DFT results

monoclinic Ga2O3, Ga-vacancy-assisted migration of Ga-site Zn, path: the lowest for long-range travel along one line, charge -4 by hybrid DFT (HSE06) (remark: the pair may not be bound; a rival form or path lies close; not checked against measurements) -> lowest eigenvalue of the saddle-point elastic dipole tensor relative to the orientation-averaged ground state (positive for lattice expansion) -6.8 eV, intermediate principal value of the saddle-point elastic dipole tensor relative to the orientation-averaged ground state (positive = expansive) 1.2 eV, max. principal value of the migration dipole tensor, transition state minus orientational average of the ground state (> 0 for expansion) 15.6 eV
Al, Al-vacancy-assisted migration of Al-site vanadium, path: the lowest for long-range travel by DFT (PBEsol) (remark: this method missed its lab check) -> lowest eigenvalue of the saddle-point elastic dipole tensor relative to the orientation-averaged ground state (positive for lattice expansion) -1.5 eV, intermediate principal value of the saddle-point elastic dipole tensor relative to the orientation-averaged ground state (positive = expansive) 2.1 eV, max. principal value of the migration dipole tensor, transition state minus orientational average of the ground state (> 0 for expansion) 7.7 eV
4H-SiC, diffusion of interstitial Ti, path: the lowest for long-range travel within one plane, charge +2 by DFT (r2SCAN) (remark: the supercell may bias an open shell's anisotropy; not checked against measurements) -> lowest eigenvalue of the saddle-point elastic dipole tensor relative to the orientation-averaged ground state (positive for lattice expansion) -10.4 eV, intermediate principal value of the saddle-point elastic dipole tensor relative to the orientation-averaged ground state (positive = expansive) 0.3 eV, max. principal value of the migration dipole tensor, transition state minus orientational average of the ground state (> 0 for expansion) 23.1 eV
Mo in Im-3m, Sn migration by the vacancy mechanism, path: the lowest for long-range travel, on Mo's site, paired with a vacancy of Mo by DFT (r2SCAN) (remark: the same calculation in PBEsol missed its lab check) -> lowest eigenvalue of the saddle-point elastic dipole tensor relative to the orientation-averaged ground state (positive for lattice expansion) -2.9 eV, intermediate principal value of the saddle-point elastic dipole tensor relative to the orientation-averaged ground state (positive = expansive) 1.0 eV, max. principal value of the migration dipole tensor, transition state minus orientational average of the ground state (> 0 for expansion) 4.3 eV
HfO2 in Pca2_1, no. 29, Hf-vacancy-assisted migration of Hf-site Si, path: the lowest for long-range travel along one line, charge -4 by hybrid DFT (HSE06) (remark: a rival form or path lies close; not checked against measurements) -> lowest eigenvalue of the saddle-point elastic dipole tensor relative to the orientation-averaged ground state (positive for lattice expansion) -19.0 eV, intermediate principal value of the saddle-point elastic dipole tensor relative to the orientation-averaged ground state (positive = expansive) -8.1 eV, max. principal value of the migration dipole tensor, transition state minus orientational average of the ground state (> 0 for expansion) -4.2 eV
HfZrO4 in Pc, no. 7, diffusion of interstitial S, an ordered alloy, path: the lowest for long-range travel along one line, charge +2 by DFT (PBEsol) (remark: a rival form or path lies close; not checked against measurements) -> lowest eigenvalue of the saddle-point elastic dipole tensor relative to the orientation-averaged ground state (positive for lattice expansion) -1.2 eV, intermediate principal value of the saddle-point elastic dipole tensor relative to the orientation-averaged ground state (positive = expansive) 10.1 eV, max. principal value of the migration dipole tensor, transition state minus orientational average of the ground state (> 0 for expansion) 20.7 eV
zinc-blende ZnS in F-43m, no. 216, diffusion of interstitial H, path: the lowest for long-range travel, charge +1 by DFT (PBEsol) (remark: not checked against measurements) -> lowest eigenvalue of the saddle-point elastic dipole tensor relative to the orientation-averaged ground state (positive for lattice expansion) -6.5 eV, intermediate principal value of the saddle-point elastic dipole tensor relative to the orientation-averaged ground state (positive = expansive) -1.0 eV, max. principal value of the migration dipole tensor, transition state minus orientational average of the ground state (> 0 for expansion) -0.7 eV
InGaZnO4 in P2/m, no. 10, diffusion of interstitial As, with its cations ordered, path: the lowest for long-range travel along one line, charge +3 by DFT (r2SCAN) (remark: a rival form or path lies close; not checked against measurements) -> lowest eigenvalue of the saddle-point elastic dipole tensor relative to the orientation-averaged ground state (positive for lattice expansion) -4.9 eV, intermediate principal value of the saddle-point elastic dipole tensor relative to the orientation-averaged ground state (positive = expansive) 2.3 eV, max. principal value of the migration dipole tensor, transition state minus orientational average of the ground state (> 0 for expansion) 8.1 eV